Calculated properties

r²SCAN run on Ba6Pd (space group #62) finished: energy of formation = -0.2 eV/atom
r²SCAN+rVV10 run on Cd4GeS6 (space group Cc) finished: energy of formation = -0.7 eV/atom
r²SCAN run on Ca2IrO6Zn (space group #14) finished: energy of formation = -2.0 eV/atom
r²SCAN+rVV10 run on hexagonal NiSe (space group #194), ISPIN = 1 finished: energy of formation = -0.3 eV/atom; vs observed: NiSe (phase not stated): formation enthalpy -74.9 kJ/mol, or -0.388 eV/atom (298 K)
r²SCAN0 run on Cs24LaO24Pr7 (space group #8) finished: energy of formation = -1.9 eV/atom
r²SCAN+U run on Ca8Fe8La8Mn7O48V (space group #1) finished: energy of formation = -2.7 eV/atom
r²SCAN+rVV10 run on InS (space group #139) finished: energy of formation = -0.7 eV/atom; vs observed: InS (Pnnm): formation enthalpy -140.6 kJ/mol, or -0.7286 eV/atom (298 K)
r²SCAN run on Ba3Zn6Si4TeO20 (space group C2/m) finished: energy of formation = -2.5 eV/atom